Al/InGaAs2 (001) stack | r²SCAN | interface energy: 0.60 J/m^2
CaGe2/F-terminated diamond (111) stack | r²SCAN | interface energy: -6.85 J/m^2
NbCo2/GaSb (110) stack | r²SCAN | interface energy: 0.75 J/m^2
EuSi2/SiGe (001) stack | r²SCAN | interface energy: 0.89 J/m^2